CuPtSb (Cmce, #64), (001) surface, 9.7 Å slab by DFT (LDA) => electronic density of states near the Fermi level (within about 0.2 eV) 0.492 states/eV per atom
Nb4C2SiSn (P-6m2) by MS-B86bl => electronic density of states near the Fermi level (within about 0.4 eV) 0.461 states/eV per atom